First-principles data

Crystal & Space group & Functional & Remark & Mixing enthalpy with respect to Fm$\bar{3}$m Li$_{2}$S and Fm$\bar{3}$m K$_{2}$S [meV/atom] \\
\hline
ordered K$_{1.75}$Li$_{0.25}$S & P$\bar{4}$3m & LDA & doubtful: the cell and its end members may not have kept one structure & 71.26 \\